Compound & Space group & Case & measured & Functional & Result \\
\hline
Ni2PdCoSi8 & #8 & (001)-plane biaxial strain: +1.6% & - & DFT (r2SCAN) & computed bandgap energy 0.00 eV \\
lithium bisulfide (LiHS) & #26 & - & - & HSE06@PBE & computed direct gap Eg,dir 4.619 eV \\
AlIn4P5 & #160 & uniaxially strained by +1% along [0001] & - & DFT (PBEsol) & atomic volume 24.5 Å3/atom \\
Si3GeSn2 & #119 & at a pressure of 2 GPa & - & DFT (PBEsol) & min. optical phonon freq. at Γ (imag. as negative) 59.27 cm⁻¹ \\
InH2F & #123 & (001)-plane biaxial strain: -1.5% & - & DFT (PBEsol) & atomic volume 14.8 Å3/atom \\
BiAs3Se2Te4 & #44 & - & - & PET-OMAD-S (machine-learned potential) & atomic volume 26.1 Å3/atom \\
ReMo3S5Se3 & #156 & uniaxially strained by +2.4% along [11-20] & - & optB88-vdW & mean density of states in a window of roughly ±0.4 eV centred on EF 0.314 states/eV per atom \\
elemental chromium (Cr) & #229 & - & shear modulus = 115 GPa (polycrystal, 298 K), Young's modulus = 279 GPa (293 K), C11 = 348 GPa (bcc), C12 = 66 GPa (single crystal) & DFT (PBEsol) & mean density of states in a window of roughly ±0.2 eV centred on EF 0.687 states/eV per atom; average band velocity magnitude at EF 5.375 10⁵ m/s; Hill shear modulus 144.3 GPa; Hill-averaged Young's modulus 370.3 GPa; C11 550.8 GPa; C12 151.6 GPa \\
Cd4SSeTe2 & #6 & - & - & hybrid DFT (HSE06) & computed bandgap energy 0.75 eV \\
ZrHfC2 & #129 & - & - & SevenNet-l3i5 (machine-learned potential) & ΔEf -0.93 eV/atom \\
Zr4Zn3SnO12 & #204 & - & - & MACE-MPA-0 (machine-learned potential) & atomic volume 12.6 Å3/atom \\
PbBeSTe & #160 & uniaxially strained by -2.4% along [11-20] & - & rev-vdW-DF2 & computed bandgap energy 0.00 eV \\